First-principles data

Compound & Space group & Functional & Theoretical E$_g$ [eV] & observed \\
\hline
TiAlN$_2$ & R$\bar{3}$m & r2SCAN meta-GGA & 0.00 & - \\
manganese(II) sulfide & P6$_3$mc & HSE06 hybrid DFT & 4.02 & - \\
Li3Sn & P63/mmc & r2SCAN meta-GGA & 0.00 & - \\
SnPtScLi & F$\bar{4}$3m & r2SCAN+rVV10 & 0.95 & - \\
CdCaS$_2$ & P4/mmm & HSE06 hybrid DFT & 1.11 & - \\
Cu$_4$BaRaAs$_4$ & P4/nmm & r2SCAN meta-GGA & 0.00 & - \\
lead metagermanate & R$\bar{3}$ & HSE06 hybrid DFT & 4.12 & PbGeO3 (phase not stated): optical gap = 3.94 eV (powder, nanostructure, flower-like microstructures of nanorods 100-300 nm wide, optical absorption edge) \\
PbBa$_3$Cl$_8$ & Pm$\bar{3}$m & HSE06 hybrid DFT & 5.17 & - \\
BePtSe2 & P42/mmc & HSE06 hybrid DFT & 1.68 & - \\
CaBaNa$_3$N & P3m1 & r2SCAN meta-GGA & 0.00 & - \\
TiScB$_2$Cl$_2$ & P3m1 & DFT (PBEsol) & 0.00 & - \\
PdSe$_6$Br$_2$ & P$\bar{1}$ & HSE06 hybrid DFT & 1.49 & - \\
Ga$_2$HgO$_4$ & Fd$\bar{3}$m & HSE06 hybrid DFT & 2.20 & - \\
ScHgI$_5$ & I$\bar{4}$ & HSE06 hybrid DFT & 2.06 & - \\
strontium selenite & Pnma & r2SCAN+rVV10 & 4.37 & - \\
SrGa2S4 & Cccm & HSE06 hybrid DFT & 3.86 & SrGa2S4 (orthorhombic, Fddd): band gap = 4.4 eV \\